Simulation summary

We ran HSE06 on ordered Sb₂Se₀.₅Te₂.₅ (C2/m) and found that its DOS within ~0.2 eV of EF is 0.111 states/eV per atom.
When HfZrTiS₆ (Cm) (uniaxial [010] strain of -2.4%) is calculated with HSE06+D3(BJ), the calculated Eg (direct) is 1.224 eV.
When InAl4PSb4 (I-4) is calculated with PBEsol, the wavenumber of the lowest-lying optical phonon at the Brillouin zone centre (negative if imaginary) is 65.87 cm⁻¹, the direction-averaged optical dielectric constant is 12.35 and the long-wavelength refractive index n∞ averaged over polarisation directions is 3.514.
We ran HSE06 on AgNO₃ (R3̄c) ([0001]–[112̄0] shear strain: +3%) and found that its calculated bandgap energy is 3.35 eV.
We ran HLE17 on CaMg₃Ta₂N₆ (P1) (remark: doubtful) and found that its hole effective mass mh* harmonically averaged over directions is 2.789 m₀.
When Cu₃AuN (Pm3̄m) is calculated with PBEsol, the DOS within ~0.2 eV of EF is 0.452 states/eV per atom, the polycrystalline shear modulus in the Voigt-Reuss-Hill approximation is 52.75 GPa, the VRH Young's modulus is 144.0 GPa, the elastic tensor component C11 is 257.8 GPa, the elastic tensor component C12 is 136.9 GPa and the elastic tensor component C44 is 48.17 GPa.
We ran PET-OMat-S (machine-learned potential) on V₄AlZn₅ (P1) and found that its average volume per atom is 14.2 Å³ per atom.
When Ca₃In₂Al (Cmmm) is calculated with PET-MAD-S 1.6 (machine-learned potential), the heat of formation is -0.44 eV atom⁻¹.
We ran r²SCAN+rVV10 on AuNiO2 (R-3m) and found that its average volume per atom is 11.3 Å³ per atom.
When Hf₂ZrGa₃ (Cmmm) (biaxial ε∥ = +1.5%, (001) plane) is calculated with r²SCAN, the average volume per atom is 18.5 Å³ per atom.
We ran r²SCAN on V₅Fe (P4/mmm) and found that its DOS within ~0.2 eV of EF is 0.934 states/eV per atom.
We ran HSE06 on HfSnGe₂O₈ (Cm) and found that its calculated bandgap energy is 4.33 eV.
We ran r²SCAN on CsBrCl₂ (R3̄m) and found that its static dielectric constant κ is 7.4.
We ran PBEsol on Zr2ScFe3Pt6 (C2/m) and found that its mixing enthalpy with respect to P4/mmm ScFePt₂ and P4/mmm ZrFePt₂ is -6.517 meV per atom, its Poisson's ratio (Hill) is 0.282, its longitudinal acoustic velocity (polycrystalline average) is 4.984 km s⁻¹, its speed of sound (shear waves, polycrystal) is 2.745 km s⁻¹ and its θD from elastic constants is 369.1 K.
We ran HSE06 on Be₃ZnS₂Se₂ (R3m) (biaxial ε∥ = -1.5%, (0001) plane) and found that its calculated bandgap energy is 2.48 eV.
When τ-MnAl (P4/mmm) is calculated with r²SCAN+SOC, the magnetic moment is 1.36 μB per atom.
When GeSb (Fm-3m) (on the lattice of AuSb) is calculated with SCAN+rVV10 (remark: doubtful), the ⟨vF⟩ is 15.51 10⁵ m/s.
We ran r²SCAN50 on α-SnS (Pnma) (at 4.5 GPa) and found that its calculated bandgap energy is 2.48 eV. As measured, SnS (orthorhombic, Pnma) at ambient pressure has a band gap of 1.08 eV.
We ran r²SCAN on Hf2N2S (P-3m1) (+2.25% uniaxial strain along [0001]) and found that its calculated Eg (direct) is 2.415 eV.
We ran r²SCAN on Si3Se4 (Pbam) (-0.8% uniaxial strain along [010]) and found that its unit-cell edge length a is 7.999 Å, its lattice constant b is 10.59 Å, its c lattice constant is 3.616 Å, its crystallographic density Dx is 4.339 g/cc, its mean nearest-neighbor separation is 2.469 Å and its d_min(Si–first shell) is 2.454 Å.
We ran r²SCAN on Li₂HgSiS₃Se (Cm) and found that its average volume per atom is 21.4 Å³ per atom.
When In3AlP3Sb (Pmm2) (+1% biaxial strain in the (100) plane) is calculated with PET-OMat-S+D3(BJ) (machine-learned potential), the energy relative to the unstrained structure is 1.916 meV per atom and the mean in-plane stress σ∥ (positive = tensile) is 1.170 GPa.
When RbAu₂PSe₄ (I222) is calculated with r²SCAN, the hole effective mass mh* harmonically averaged over directions is 0.630 m₀.
When TiNi₂Si₂ (P4/mbm) (same cell size and shape as MoNi₂Si₂) is calculated with r²SCAN (remark: doubtful), the max. atomic spin moment ms is 0.163 μB.
When ScRbO₂ (R3̄m) is calculated with HSE06, the median energy of optical excitations is 10.43 eV.
When CaZnP (C2/m) (uniaxially strained by +3% along [010], zero transverse strain) is calculated with r²SCAN, the calculated bandgap energy is 0.88 eV.
We ran PET-MAD-S 1.6 (machine-learned potential) on RaMgPH (P3m1) and found that its average volume per atom is 23.6 Å³ per atom.
We ran OFR2 on Pb₃CdSe₂Te₂ (R3m) and found that its calculated bandgap energy is 0.66 eV.
When NbCo (P4/mmm) is calculated with HSE06, the average volume per atom is 13.6 Å³ per atom.
When Al₄N₃P (Pm) (biaxial ε∥ = +1.5%, (001) plane) is calculated with HSE06, the largest Al–ligand distance in the first coordination shell is 2.008 Å and the out-of-plane strain normal to (001) is -0.997 %.
When RuCu₂ (Immm) is calculated with PBEsol, the heat of formation is 0.32 eV atom⁻¹.
We ran rVV10 on alpha-MgCl₂ (R3̄m) ([11̄00]–[112̄0] shear strain: +5.4%) and found that its wavenumber of the lowest-lying optical phonon at the Brillouin zone centre (negative if imaginary) is 146.3 cm⁻¹.